orthorhombic Si2 Zr1 (space group Cmcm, orthorhombic), vacancy-mediated migration of cobalt, on Zr's site, paired with a Zr vacancy, axes c < a < b; r²SCAN; Q_Bader(Co), lowest-energy state: -1.20 e; magnetic moment of Co in the lowest-energy state: 0 μB; ΔV_rel (ground state): -8.2 Å^3; closest Co-Si contact in the lowest-energy structure: 2.19 Å
cubic Cu (space group Fm-3m, cubic), substitutional cobalt impurity, supercell with 108 lattice sites; r²SCAN; Co Bader charge: 0.20 e; shortest Co-Cu interatomic distance: 2.53 Å; offset Δr(Co) from the lattice site: 0.00 Å; number of nearest neighbors of the Co atom: 12; Ω_rel: 0.6 Å^3; hydrostatic component of the elastic dipole, Tr(P)/3: 0.6 eV
interstitial Co in amorphous Si4O5N2, net charge +1, mean of the cells; r²SCAN (remark: a learned potential made the glass); Bader charge on the cobalt (Co) atom at the migration transition state: 0.77 e; total magnetization at the diffusion saddle point: 2 μB; distance from Co to its nearest atom at the transition state of migration: 2.12 Å; glass strain energy at the top of the migration barrier: 0.71 eV
Ru2Al3 (space group I4/mmm), Co on Al's site, the lowest of the inequivalent sites; r²SCAN; Co Bader charge: -0.32 e; atomic magnetic moment of cobalt: 1.94 μB; Ω_rel: -2.1 Å^3; shortest Co-Ru interatomic distance: 2.54 Å; shortest Co-Al interatomic distance: 2.59 Å
clean CoSi2(111) surface with Si–Co–Si trilayer termination, surface Co atom (bonded to 6 Si, and to O and W of the adsorbate; 0.5 Å below the adsorbate-free surface's top heavy atom) beside reacted WOCl4 (split into Cl2OW (on Co and Si), Cl (on Si) and Cl (on Co and Si)), 0.91 nm⁻² coverage; r2SCAN on r2SCAN+rVV10 geometries (remark: other products may be lower); ground-state partial charge on Co from Bader analysis: -0.47 e; net Bader charge of the core-ionized cobalt atom, core-hole charge included: -0.31 e
hexagonal Ru (space group P63/mmc, hexagonal), cleavage through a sheet of Co on Ru sites in the (0001) plane, Co in the uncleaved crystal, Co areal density 5.26 nm⁻², i.e. 1 per 3 primitive 2D cells, uncharged cell, interlayer spacing 2.13 Å at the cut; r²SCAN; Co Bader charge: 0.19 e; shortest Co-Ru interatomic distance: 2.617 Å; atomic magnetic moment of cobalt: 1.71 μB; length increase ΔL perpendicular to the sheet: -0.04 Å
bare Co(0001) surface, surface Co atom (bonded to 9 Co, and to Al of the adsorbate; level with the adsorbate-free surface's top heavy atom) beside intact adsorbed AlMe2Cl, 1.19 nm⁻² coverage; r2SCAN on r2SCAN+rVV10 geometries (remark: partly dissociated, with a bond stretched by over 18%; at best metastable, as a reacted form is lower); ground-state partial charge on Co from Bader analysis: -0.28 e; net Bader charge of the core-ionized cobalt atom, core-hole charge included: -0.30 e; Co atomic spin moment (ground state): 1.73 μB; local spin moment of Co in the presence of the core hole: 0.43 μB
interstitial Co in amorphous Y2Si2O7, q = -1, average of the lowest-energy sites of the cells; r²SCAN (remark: a learned potential made the glass); q_Bader(Co): 0.34 e; net magnetic moment (spin): 2 μB
an extra Co atom in amorphous Zn2SiO4, charge +2, mean over cells; r²SCAN (remark: a learned potential made the glass); Q_Bader(Co) at the initial minimum of the migration path: 1.38 e; total spin magnetic moment at the initial NEB endpoint: 3 μB; distance from Co to its nearest atom at the start of migration: 1.97 Å; strain energy of the glass in the initial state of migration: 3.17 eV
extra Co atom in densified amorphous SiO2, q = 0, average of the lowest-energy sites of the cells; r²SCAN (remark: the glass is a bond-switching model); q_Bader(Co): 0.91 e; net magnetic moment (spin): 3 μB